According to DFT (r2SCAN), the Zr-Ti-Os-Al compound Zr35Ti36OsAl36 (R-3m) (ISPIN = 1) has a formation energy of -0.4 eV/atom.

According to r2SCAN+rVV10, Sn5Se6 (tin selenide) (C2/m) has a formation energy of -0.4 eV/atom.

At the DFT (r2SCAN) level, Cu8Ga7IrO16 (P1) (remark: the magnetic order is undecided) shows a magnetic moment per atom of 0.1 μB per atom.

At the r2SCAN+rVV10 level, CdCu2GeTeSe3 (Cm) shows a shear elastic modulus of 24 GPa and a Young's modulus (Y) of 63 GPa.

According to DFT (r2SCAN), LiCaAs (lithium calcium arsenide) (Pnma) has a density ρ of 3.30 g/cm³, a formation energy ΔE_cp relative to the most competing phases of -81 meV/atom and an atomisation energy per atom of 3.41 eV/atom.

At the DFT (r2SCAN) level, the (10-12) facet of Hf-Pd-Al compound Hf3Pd3Al2 (P63/mcm) shows a vacuum work function of 4.1 eV.

According to DFT (r2SCAN), the Lu-Au-Al compound LuAuAl (Pnma) has a density ρ of 11.18 g/cm³, a formation energy ΔE_cp relative to the most competing phases of 6 meV/atom, an atomisation energy per atom of 4.60 eV/atom and a N(E_F) of 0.46 per eV per atom.

At the DFT (r2SCAN) level, the Gd-Ir-Cu compound GdIrCu (Imma) shows an average volume per atom of 17 A^3/atom.

At the r2SCAN, against HSE06's band edges level, the Cu interstitial (Cu_i) in Ca2Hf3O8 (calcium hafnium oxide) (C2/m) shows a defect donor level below the conduction band edge of 0.96 eV, an acceptor ionization energy ΔE_A from the valence band edge of 4.87 eV and a trap depth of the deepest defect level, relative to the nearest band edge of 2.13 eV.

According to r2SCAN+rVV10, against HSE06's band edges, a Cr substitutional on Ge (Cr_Ge) in ZnAg2GeTe4 (I-4) has an acceptor ionization energy ΔE_A from the valence band edge of 0.58 eV, a trap depth of the deepest defect level, relative to the nearest band edge of 0.31 eV, a defect luminescence band maximum of 0.47 eV and a classical barrier for nonradiative carrier capture of 0.52 eV.

According to DFT (r2SCAN), SnHgCu2Se3S (Cm) has a density ρ of 6.24 g/cm³, a formation energy ΔE_cp relative to the most competing phases of 11 meV/atom and an atomisation energy per atom of 3.10 eV/atom.

According to DFT (PBEsol), the (310) facet of Cr3RhN (chromium rhodium nitride) (Pm-3m) has a surface energy γ of 2.7 J/m².

At the DD-r2SCANH with spin-orbit coupling level, Ag2S (silver sulfide) (Cmcm) shows an E_g^dir − E_g (DD-r2SCANH) of 0.15 eV.

According to r2SCAN+rVV10, BiAl2S4 (P4/nnc) has an average volume per atom of 24 A^3/atom.

According to DFT (r2SCAN), CdAg2SiS4(032) (Pc) (remark: perhaps lowered by a distortion) has a surface energy γ of 0.3 J/m².

According to r2SCAN+rVV10, the (110) facet of Sc-Nb-Ru compound ScNbRu2 (Fm-3m) has a vacuum work function of 4.3 eV.

According to DFT (r2SCAN), NiGa14AlO24 (P1) has a shear elastic modulus of 80 GPa and a Young's modulus (Y) of 209 GPa.

According to r2SCAN+D4, Ti2SbTe2 (R-3m) has a shear elastic modulus of 22 GPa and a Young's modulus (Y) of 56 GPa.

According to r2SCAN+rVV10, SrWO4 (strontium tungsten oxide) (P21/c) has an average volume per atom of 15 A^3/atom.

At the DFT (r2SCAN) level, the Li interstitial (Li_i) in Cr5N6 (chromium nitride) (P63/mcm) (remark: may include the filling of a band) shows a binding energy of an extra lithium atom to the host lattice of 1.84 eV and an intercalation voltage for one added Li atom of 1.84 V.

At the DFT (r2SCAN) level, the (001) facet of AlTaO4 (aluminum tantalum oxide) (C2/m) shows a surface energy γ of 0.9 J/m².

At the hybrid DFT (HSE06) level, ordered Ge0.5Si0.5S2 (I-4) shows a calculated smallest direct band-gap energy E_g,dir of 3.81 eV.

At the the study of a defect (r2SCAN, against HSE06's band edges) level, a Cu substitutional on Ga (Cu_Ga) in ordered Ga0.25Al0.75N (Pm) shows a mid-gap defect formation energy in the most favourable chemical-potential limit of 3.62 eV.

According to r2SCAN+rVV10, Ga2TeS2 (I41md) has a density ρ of 4.32 g/cm³, a formation energy ΔE_cp relative to the most competing phases of -18 meV/atom and an atomisation energy per atom of 3.61 eV/atom.